{"compound": "orthorhombic SnPbO2", "space_group": "Imma, #74", "system": "(110) surface plane, slab thickness = 3.9 Å", "method": "HSE06@PBE", "electron affinity [eV]": 3.3}
{"compound": "2H-barium manganese trioxide", "space_group": "P63/mmc, #194", "method": "DFT (PBE)", "magnetic moment [μB per atom]": 0.6}
{"compound": "Ag2InGaTe4", "space_group": "I-4", "method": "DFT (PBEsol)", "elastic Debye temperature [K]": 173.8}
{"compound": "monoclinic Pb2P2S7", "space_group": "C2, #5", "system": "(001) surface plane, slab thickness = 7.3 Å", "method": "PW91", "ionization energy [eV]": 5.8}
{"compound": "trigonal MoTiN", "space_group": "P31m, #157", "system": "neutral point defect V_N (site 1 of 2), supercell size: 27 atoms, reference: pure elements", "method": "DFT (PBE)", "formation energy [eV]": 2.9}
{"compound": "Cu2Ti", "system": "(001) thin film, thickness: approx. 9 Å, indexing: ordered cell, substitution: Co for outermost Cu", "method": "optB88-vdW", "magnetic moment [μB per atom]": 0.1}
{"compound": "trigonal ordered Hg0.5Zn0.5S0.5Se0.5", "space_group": "P3m1, #156", "system": "(11-20) surface plane, slab thickness = 10.1 Å", "method": "DFT (PBEsol)", "computed smallest direct gap [eV]": 1.047}
{"compound": "monoclinic V2PAsS6", "space_group": "Cm, #8", "system": "nanosheet, 2-layer", "method": "PBE+D3(BJ)", "density of states within about 0.2 eV of the Fermi level [states/eV per atom]": 0.519, "spin polarisation near the Fermi level [%]": 99.90, "largest spin moment on one atom [μB]": 1.803}
{"compound": "cadmium(II) telluride", "system": "(110) surface plane, slab thickness = 11.7 Å", "method": "DFT (PBE)", "electron affinity [eV]": 4.0, "experimental value": "CdTe (F-43m): electron affinity = 4.4 eV (approximate value)"}
{"compound": "InGaP2", "space_group": "P3m1", "method": "DFT (PBE)", "computed widest gap near the Fermi level [eV]": 0.561, "computed gap between filled and empty levels [eV]": 0.561, "experimental value": "Ga0.5In0.5P (alloy, F-43m): band gap = 1.85 eV (direct)"}
{"compound": "monoclinic ordered PdPtGe0.5Si1.5", "space_group": "Pm, #6", "method": "PET-OMat-S (machine-learned potential)", "formation energy [eV per atom]": -0.6}
{"compound": "trigonal Zn3Au2Cu7", "space_group": "P321, #150", "method": "DFT (PBE)", "formation energy [eV per atom]": 0.0}
{"compound": "monoclinic NiCo2Si6", "space_group": "C2/m, #12", "system": "neutral point defect V_Ni, supercell size: 36 atoms, reference: pure elements", "method": "r2SCAN+rVV10", "remark": "doubtful: it includes the strain energy of another functional's geometry", "formation energy [eV]": 2.7}
{"compound": "LaPd2Al2", "space_group": "P4/nmm", "system": "(100) surface, 6.6 Å film", "method": "DFT (PBE)", "remark": "doubtful: it includes the strain energy of another functional's geometry", "surface energy [J/m²]": 1.2}
{"compound": "trigonal ZrHfCN", "space_group": "P3m1, #156", "system": "neutral point defect V_C, 36-atom supercell", "method": "DFT (PBEsol)", "density of states within about 0.4 eV of the Fermi level [states/eV per atom]": 0.296}
{"compound": "GaAl2PAs2", "space_group": "P3m1", "system": "(11-20) surface, 5.9 Å film", "method": "HSE06@PBE", "electron affinity [eV]": 4.8}